| compound | system | functional | remark | result |
|---|---|---|---|---|
| cubic SrTiO3 (Pm-3m) doped with Nb on 12.5% of the Ti sites (2.1×10²¹ cm⁻³) | periodic dopants in the neutral charge state, lattice vectors of the r2SCAN-relaxed undoped host, spin-orbit effects omitted | HSE06 on r2SCAN geometries | not checked against measurements; forms that distort the whole host were lower | EF − EC (rigid-band approximation, undoped host at the same electron concentration) 0.242 eV; rigid-band density of states at the Fermi level of the undoped host at the same electron concentration 1.5e+22 per eV per cm³ |
| substitutionally Ce-doped MgZnO2 (Pmc21, 12.5% of Zn sites, 2.6×10²¹ cm⁻³) | non-SOC calculation, ordered alloy host at its undoped r2SCAN lattice constants, periodic neutral impurity array | r2SCAN | not checked against measurements; dopant states pin the Fermi level, so the carrier count is an estimate | EF − EC (rigid-band approximation, undoped host at the same electron concentration) 1.353 eV; rigid-band density of states at the Fermi level of the undoped host at the same electron concentration 2.9e+21 per eV per cm³ |
| In2O3 (Ia-3) doped with tellurium to 9.5×10²⁰ cm⁻³ (3.12% of the indium sites) | ordered array of neutral impurities, 6 nearest-neighbor O, pure host's r2SCAN lattice, local symmetry 3, spin-orbit coupling neglected | LAK on r2SCAN geometries | not checked against measurements; another form is close in energy, and other methods may prefer it | EF relative to the CB edge (undoped host, equal number of excess electrons, jellium countercharge) 1.174 eV |
| cubic SrTiO3 (Pm-3m) doped with W on 12.5% of the Ti sites (2.1×10²¹ cm⁻³) | periodic dopants in the neutral charge state, lattice vectors of the r2SCAN-relaxed undoped host, spin-orbit effects omitted | r2SCAN | not checked against measurements | EF relative to the CB edge (undoped host, equal number of excess electrons, jellium countercharge) 0.346 eV |
| CdTe (F-43m) at a substitutional I doping level of 2.3×10²⁰ cm⁻³ (Te-site dopant fraction x = 1.56%) | neutral dopant repeated periodically, cell clamped at the dopant-free r2SCAN+rVV10 lattice, SO coupling ignored | TASK on r2SCAN geometries | not checked against measurements | EF − EC 0.655 eV |
| silicon-doped Zn2SnO4 (P4122) with Si substituting on 3.12% of Zn sites (7.7×10²⁰ cm⁻³) | ordered array of neutral impurities, 4 nearest-neighbor O, pure host's r2SCAN lattice, local symmetry 2, spin-orbit coupling neglected | r2SCAN | not checked against measurements; another form is close in energy, and other methods may prefer it | EF − EC 1.371 eV |
| Ga_Cd-doped wurtzite CdS (P63mc, 1.39% of Cd sites, 2.8×10²⁰ cm⁻³) | neutral dopant repeated periodically, cell clamped at the dopant-free r2SCAN+rVV10 lattice, SO coupling ignored | r2SCAN | not checked against measurements | EF − EC (rigid-band approximation, undoped host at the same electron concentration) 0.679 eV; rigid-band density of states at the Fermi level of the undoped host at the same electron concentration 8.2e+20 per eV per cm³ |
| ZnTe (F-43m) at a substitutional Br doping level of 5.6×10²⁰ cm⁻³ (Te-site dopant fraction x = 3.12%) | neutral dopant repeated periodically, cell clamped at the dopant-free r2SCAN+rVV10 lattice, SO coupling ignored | r2SCAN | not checked against measurements; the sampled k-points may miss some valleys | EF relative to the CB edge (undoped host, equal number of excess electrons, jellium countercharge) 0.576 eV |
| BP (F-43m) with S on 6.25% of the P sites (2.7×10²¹ cm⁻³) | periodic array of neutral dopants, at the undoped r2SCAN lattice, no spin-orbit coupling | TASK on r2SCAN geometries | not checked against measurements | EF relative to the CB edge (undoped host, equal number of excess electrons, jellium countercharge) 0.500 eV |
| CdTe (F-43m) at a substitutional Br doping level of 4.5×10²⁰ cm⁻³ (Te-site dopant fraction x = 3.12%) | neutral dopant repeated periodically, cell clamped at the dopant-free r2SCAN+rVV10 lattice, SO coupling ignored | LAK on r2SCAN geometries | not checked against measurements; the sampled k-points may miss some valleys | EF relative to the CB edge (undoped host, equal number of excess electrons, jellium countercharge) 0.967 eV |
| rutile GeO2 (P42/mnm) doped with Cl on 1.04% of the O sites (7.5×10²⁰ cm⁻³) | periodic dopants in the neutral charge state, lattice vectors of the r2SCAN-relaxed undoped host, spin-orbit effects omitted | TASK on r2SCAN geometries | not checked against measurements | EF − EC 0.811 eV |
| InGaZnO4 in the R3m structure with 11.1% B occupancy of the Zn positions (dopant density 1.4×10²¹ cm⁻³) | gallium and zinc occupying different crystal layers, neutral dopant superlattice, r2SCAN cell parameters of the undoped host, site symmetry m (Cs), SOC excluded | TASK on r2SCAN geometries | not checked against measurements; another form is close in energy, and other methods may prefer it | EF relative to the CB edge (undoped host, equal number of excess electrons, jellium countercharge) 1.262 eV |